δ′-Ti2N (I41/amd), (110) surface, ending in Ti2N over Ti2N | r2SCAN | surface formation energy: 2.95 J m-2
rhombohedral Ba₂CdB₆O₁₂(0001) surface (R3̄), terminated by Ba over 3 O | r2SCAN | surface formation energy: 0.51 J m-2
monoclinic RbHgSbSe₃(0 1 0) surface (P2₁/c), terminated by half a plane of Sb over 2 Se | r2SCAN+rVV10 | surface formation energy: 0.48 J m-2
monoclinic gadolinium aluminum germanide Gd₂AlGe₂(1 0 0) surface (C2/c), terminated by half a plane of Al over Ge | r2SCAN | surface formation energy: 1.12 J m-2
monoclinic Na₆ZnSn₂ intermetallic (C2/m), (3 1 1̄) surface plane, terminated by Sn over Na | r2SCAN | surface formation energy: 0.44 J m-2
C15 LuFe₂(1 0 0) surface (Fd3̄m), terminated by half a plane of Fe over Lu | r2SCAN | surface formation energy: 1.73 J m-2
orthorhombic zinc indium gallium oxide ZnInGaO₄(0 1 0) surface (Cmcm), terminated by 2 O over ZnGa | r2SCAN | surface formation energy: 1.30 J m-2
cubic Co₄B₆O₁₃(1 1 0) surface (I4̄3m), terminated by half a plane of B over 2 O | r2SCAN+U | surface formation energy: 1.38 J m-2